Calculated properties

With LDA, we obtain for GePb3 (space group No. 10) an avg. NN distance at the Pb site (4 neighbors) of 3.245 Å.

With rev-vdW-DF2, we obtain for Pb3GeO4 (space group No. 8) an avg. NN distance at the Pb site (4 neighbors) of 2.339 Å.

With PBEsol, we obtain for PbSi4Ge5 (space group No. 8) an avg. NN distance at the Pb site (4 neighbors) of 2.652 Å.

With PBEsol, we obtain for Pb3Ge5 (space group No. 6) an avg. NN distance at the Pb site (4 neighbors) of 2.717 Å.